crystal & symmetry & case & functional & remark & surface energy [J/m2] \\
\hline
ScFe6Ge6 & P6/mmm & (10-11) surface, 11.3 Å film & r2SCAN & not the ground state & 1.42 \\
Ti5AlSb2 & I4/mcm & (101) surface, 9.2 Å film & BEEF-vdW & doubtful: it includes the strain energy of another functional's geometry & 1.63 \\
Zr₂Ga & #194 & (101̄0) surface plane, 12.5 Å thick layer & HSE06 & doubtful: it includes the strain energy of another functional's geometry & 2.10 \\
Sc2SiSe & R-3m & (11-20) surface, 11.3 Å film & HSE06 & doubtful: it includes the strain energy of another functional's geometry & 1.35 \\
La5AuSn2 & Pbam & (100) surface, 12.1 Å film & WC & doubtful: it includes the strain energy of another functional's geometry & 1.03 \\
Ga₃Al₂As₅ & #119 & (100) surface plane, 8.0 Å thick layer & SevenNet-l3i5 (machine-learned potential) & - & 0.59 \\
Pt₂NiAg & #123 & (110) surface plane, 5.8 Å thick layer & MACE-MPA-0 (machine-learned potential) & - & 1.57 \\
Zr₃InC & #12 & (100) surface plane, 9.7 Å thick layer & r2SCAN & - & 1.73 \\
Bi3InTe6 & Cmc21 & (010) surface, 7.6 Å film & LDA & doubtful: it includes the strain energy of another functional's geometry & 0.29 \\
RhCo & #164 & (101̄0) surface plane, 11.3 Å thick layer & HSE06 & doubtful: it includes the strain energy of another functional's geometry & 2.16 \\
Hf₄CN & #109 & (110) surface plane, 8.0 Å thick layer & PBEsol & - & 2.74 \\
Pt2Ni5 & C2/m & (001) surface, 17.0 Å film & PBEsol & - & 2.63 \\